First-principles data

[r²SCAN] PtSc6Sb2 (space group No. 189): ΔHf = -0.9 eV atom⁻¹
[r²SCAN] Ni2FeNb (space group No. 139): ΔHf = -0.1 eV atom⁻¹
[r²SCAN] V2Co3Si (space group P63/mmc): ΔHf = -0.3 eV atom⁻¹
[r²SCAN] Li2HgPdF8 (space group Cmmm): ΔHf = -2.1 eV atom⁻¹
[r²SCAN] TiRa3O5 (space group No. 140): ΔHf = -3.1 eV atom⁻¹
[r²SCAN] Cu4Ho3Ge4 (space group No. 71): ΔHf = -0.7 eV atom⁻¹
[r²SCAN] Ag4ZnGa5 (space group C2/m): ΔHf = 0.1 eV atom⁻¹
[r²SCAN] ordered AgTe0.5S1.5 (space group No. 9): ΔHf = -0.1 eV atom⁻¹
[r²SCAN] Bi2ErO4I (space group No. 123): ΔHf = -2.1 eV atom⁻¹
[r2SCAN+rVV10] Ba6GeS2Cl3 (space group No. 12): ΔHf = -2.1 eV atom⁻¹
[r2SCAN+rVV10] C6H7NO2S (space group No. 7): ΔHf = -0.3 eV atom⁻¹
[r2SCAN+rVV10] PrCaKBr6 (space group No. 163): ΔHf = -2.1 eV atom⁻¹
[r²SCAN] Cd5B3O9F (space group No. 8): ΔHf = -2.0 eV atom⁻¹
[r²SCAN] SnAl2SrSi (space group No. 156): ΔHf = -0.3 eV atom⁻¹
[r²SCAN] Ta3Rh2Ir (space group P4/mmm): ΔHf = -0.6 eV atom⁻¹
[r²SCAN] In2Cu5S7 (space group No. 5): ΔHf = -0.5 eV atom⁻¹
[r²SCAN] half-Heusler ScPtSb (space group F-43m): ΔHf = -1.3 eV atom⁻¹
[r²SCAN] AlIrRhTa (space group No. 119): ΔHf = -0.8 eV atom⁻¹
[r2SCAN+rVV10] SnBaNa2Te4 (space group No. 121): ΔHf = -1.1 eV atom⁻¹
[r²SCAN] Ni9CrTi2 (space group No. 123): ΔHf = -0.3 eV atom⁻¹
[r²SCAN] CrMo5W6 (space group No. 2): ΔHf = 0.1 eV atom⁻¹
[r2SCAN+U] CrBiCaO5 (space group No. 61): ΔHf = -2.2 eV atom⁻¹
[r2SCAN+U] FeSrF5 (space group No. 8): ΔHf = -3.3 eV atom⁻¹
[r2SCAN+U] SrMn2P2O8 (space group No. 2): ΔHf = -2.7 eV atom⁻¹
[r2SCAN+U] Cs3WF6 (space group P4/mnc): ΔHf = -2.9 eV atom⁻¹
[r²SCAN] CsLiBeH4 (space group P21/m): ΔHf = -0.4 eV atom⁻¹
[r²SCAN] PtHfSc (space group No. 62): ΔHf = -1.0 eV atom⁻¹
[r²SCAN] SrGe2F11 (space group Ima2): ΔHf = -2.7 eV atom⁻¹
[r2SCAN+rVV10] NbTe2 (space group No. 160): ΔHf = -0.5 eV atom⁻¹
[r²SCAN] Sc3AgGa12 (space group P4/mmm): ΔHf = -0.3 eV atom⁻¹
[r2SCAN+rVV10] C4H12I5N (space group C2/c): ΔHf = -0.2 eV atom⁻¹
[r²SCAN] InZrHf2N (space group No. 123): ΔHf = -0.9 eV atom⁻¹